| Crystal | Space group | Case | Functional | Defect formation energy [eV] |
|---|---|---|---|---|
| Sr2ZnGa4Al3 | P-4m2 | neutral Ga vacancy (site 3 of 3), 30-atom cell, from the pure elements | PET-OMat-S (machine-learned potential) | 1.6 |
| GaPO2S2 | P1 | neutral interstitial Cu atom (Cu_{i}), 36-atom host supercell, chemical potentials taken from the elemental phases | DFT-r2SCAN | 2.2 |
| W3MoSe7Te | Pm | neutral Te antisite on the Se site (TeSe) (site 6 of 7), 24-atom host supercell, chemical potentials taken from the elemental phases | rVV10 | 0.8 |
| In4NAs2Sb | R3m | neutral In-on-As antisite (site 1 of 2), 32-atom cell, from the pure elements | DFT-PBEsol | 1.7 |